Calculated properties

According to r2SCAN, the Ni5MgB2 (110) surface (Immm, #71) (non-spin-polarized) has a γ_surf of 2.23 J/m².
According to Boltzmann equation in the hybrid HSE06, ZrGeO4 (I41/a) (temperature: 600) has a mean phonon thermal conductivity at 600 K from Boltzmann transport with the HSE06 hybrid functional of 6.65 W/m-K, a min. principal κL (600 K, BTE, HSE06) of 4.92 W/m-K, a κph anisotropy ratio (max/min, 600 K, HSE06-BTE) of 1.53, an average phonon linewidth as a percentage of frequency at 600 K from a BTE calculation at the HSE06 level of 2.48 % and a ratio of coherences' conductivity κC to total lattice thermal conductivity at 600 K (Boltzmann equation, HSE06) of 10.02 %.